Task: estimate the HSE result for the (11-20) surface of Si3GeSn2 (P3m1) (8.4 Å film, hydrogen-capped).
Answer: E_vac − E_VBM 5.07 eV

Task: estimate the GGA-PBE result for a (110) film of BN (about 9 Å thick).
Answer: E_vac − E_VBM 6.65 eV